Simulation summary

Compound & Method & Work function [eV] \\
\hline
+2%-strained Cu/Co1/Ni3/Co1/Rh1/Zn1 multilayer & spin-polarised PBEsol & 4.60 \\